## Ag3InHfTe4 (P-43m)
r2SCAN+rVV10 results
splitting of the top two valence bands: 0.16 eV